When ordered Cs₀.₅Li₀.₅Ni₆SbO₉ (space group P1) is calculated with r2SCAN+U, the density ρ is 5.79 g/cm3 and the decomposition energy (negative if stable) is 27 meV/atom.
We ran HSE06 on Ba₂₀OTe₁₉ (space group P1̄) and found that its calculated band gap is 2.35 eV.
When PdCd₇Ag₁₆Si₈Se₂₄S₈ (space group Cm) is calculated with HSEsol, the calculated band gap with SOC is 0.67 eV, the density ρ is 5.43 g/cm3 and the decomposition energy (negative if stable) is 43 meV/atom.
When a (100)-oriented InScCu₂Ba₃O₅Te₂ surface (space group I4mm) is calculated with r²SCAN, the surface energy per unit area is 0.75 J/m2.
When V₂O₅ (space group Fdd2) is calculated with r2SCAN+rVV10, the heat of formation is -2.42 eV atom⁻¹. In experiments on V2O5 (Pmmn), the formation enthalpy is -370.6 kcal/mol (298.15 K).
When KLaTiO4 (space group P4/nmm) is calculated with HSE06, the net magnetization is 0.00 μ_B/atom.
When interstitial H in CdSnAsP (space group I212121) is calculated with r2SCAN+rVV10 (remark: may include the filling of a band), the binding energy for single-H insertion is -1.21 eV.
When GaNaSe₂ (space group I4̄m2) is calculated with r2SCAN+rVV10, the density ρ is 4.45 g/cm3 and the atomisation energy per atom is 3.33 eV atom⁻¹.
When Ga₃Cu₃Si₅P₈S₄ (space group I4̄) is calculated with a calculation of effective masses (r2SCAN on HSE06's structure, without spin-orbit coupling), the average effective mass of holes is 0.73 m0, the smallest principal effective mass of holes is 0.65 m0, the mh* along the heaviest direction is 1.00 m0, the valence-band DOS effective mass is 1.67 m0, the splitting between the top two valence bands at the VBM is 0.00 eV and the minimum energy spacing between the highest and second-highest valence bands near the band edge is 0.00 eV.
We ran r²SCAN on a (101̄4)-oriented TaScC₂ surface (space group R3̄m) and found that its surface energy per unit area is 1.62 J/m2.
We ran r2SCAN+rVV10 on Cd₁₃Mg₄Sr₇As₁₆ (space group P3̄m1) and found that its heat of formation is -0.79 eV atom⁻¹.
When Zr2Ru3OsSi2 (space group R3m) is calculated with r²SCAN, the electronic part of the relative permittivity at the r²SCAN level is 25.79.
When CuAg₂SbSe₄ (space group I4̄2m) is calculated with r2SCAN+rVV10, the heat of formation is -0.13 eV atom⁻¹.
When Ta₉BiAg₈Li₂Cs₂₀Te₄₀ (space group F222) is calculated with r2SCAN+rVV10, the volume per atom is 40.3 Å³/atom.
We ran r²SCAN on ordered Sn₀.₅Ge₀.₅Te₀.₅S₀.₅ (space group R3m) and found that its density ρ is 5.37 g/cm3, its decomposition energy (negative if stable) is 86 meV/atom and its atomisation energy per atom is 3.27 eV atom⁻¹.
We ran r²SCAN on In₂Mo₆Ta₂Zr₄Mg₄C₉ (space group C2/m) and found that its density ρ is 7.43 g/cm3, its decomposition energy (negative if stable) is 33 meV/atom, its atomisation energy per atom is 6.11 eV atom⁻¹ and its DOS(EF) is 0.30 per eV per atom.
When BeCu₂GeS₄ (space group I4̄2m) is calculated with r2SCAN+rVV10, the density ρ is 4.12 g/cm3, the decomposition energy (negative if stable) is 24 meV/atom and the atomisation energy per atom is 4.17 eV atom⁻¹.
When Nb₇CuS₁₆ (space group P2/c) is calculated with r2SCAN+rVV10, the volume per atom is 19.3 Å³/atom.
When HfCdCaS₄ (space group P4₁22) is calculated with r²SCAN, the G is 24 GPa and the elastic modulus is 65 GPa.
When Al₂BeThYSi₃ (space group P3m1) is calculated with LDA, the heat of formation is -0.47 eV atom⁻¹.
We ran r²SCAN on H at an interstitial site in AlZnIr₃Ru₂Si₃ (space group C2/m) (remark: in a cell of 20 atoms) and found that its binding energy for single-H insertion is -1.11 eV and its partial atomic volume of a single added H atom is 6.8 Å³.
When YMgF5 (space group C2/c) is calculated with PBEsol, the bulk modulus B is 88 GPa.
We ran r²SCAN on ordered Cs₀.₅Na₀.₅Sr₃Nb₈O₁₆ (space group Pm) and found that its volume per atom is 13.7 Å³/atom.
We ran r²SCAN on IrAl₃₆B₁₁N₄₈ (space group P1) and found that its density ρ is 3.50 g/cm3, its decomposition energy (negative if stable) is 245 meV/atom and its atomisation energy per atom is 5.82 eV atom⁻¹.